At the constrained RPA (on r2SCAN's bands without spin) level, Er2 O36 Ru12 Sr3 (P$\bar{3}$m1) (bands: r2scan) shows a repulsion U in the frontier d bands by constrained RPA of 2.9 eV, a Hund's coupling J in the frontier d bands by constrained RPA of 0.26 eV, a ratio U/W of the frontier d bands by constrained RPA of 1.21 and a ratio of the cost of moving an electron between two ions to its orbitals' spread by hopping of 1.32.